DFT results

Compound & Symmetry & System & Functional & Result \\
\hline
bismuth telluroiodide (BiTeI) & No. 156 & temperature: 600, bands: hse06 & Boltzmann transport with scattering in proportion to the density of states (r2SCAN's bands fitted to HSE06's, with spin-orbit coupling) & S (undoped, T = 600 K, τ⁻¹ ∝ DOS) -262 μV K⁻¹ \\
Li$_4$Si$_3$Zn$_5$ & No. 156 & - & r2SCAN+rVV10, for the best-conducting or the mean polarisation & lowest plasmon energy for the most conductive or the average polarisation 14.26 eV \\